Simulation summary

[vdW-DF2] (11-20) CoPt2Ni2Si4 surface (P3m1), film thickness 7.8 Å (remark: doubtful: it includes the strain energy of another functional's geometry): surface energy γ = 1.0 J/m²
[PET-OMat-S+D3(BJ) (machine-learned potential)] (10-10) Cs5CuAs2 surface (R-3m), film thickness 5.3 Å: surface energy γ = 0.3 J/m²
[WC] (100) Ba2PtPd surface (P21/m), film thickness 5.7 Å (remark: doubtful: it includes the strain energy of another functional's geometry): surface energy γ = 0.6 J/m²
[HSE06] Ir2ZnGa (P4/mmm), (110) surface, 6.4 Å film (remark: doubtful: it includes the strain energy of another functional's geometry): surface energy γ = 2.1 J/m²
[rev-vdW-DF2] (10-11) tungsten dinitride surface (P6422), film thickness 15.8 Å (remark: doubtful: it includes the strain energy of another functional's geometry): surface energy γ = 1.7 J/m²
[PBEsol] (100) ZrAu2Al2 surface (P4/nmm), film thickness 6.1 Å: surface energy γ = 1.5 J/m²
[MACE-MPA-0 (machine-learned potential)] (001) VMo surface (P4/nmm), film thickness 12.2 Å (remark: doubtful: the cells may differ in a second way, such as a distortion that only some of them made, so their differences needn't come from the stated change): surface energy γ = 3.5 J/m²
[vdW-DF2] (001) Sc6Ru5Ag surface (Immm), film thickness 6.7 Å (remark: doubtful: it includes the strain energy of another functional's geometry): surface energy γ = 1.7 J/m²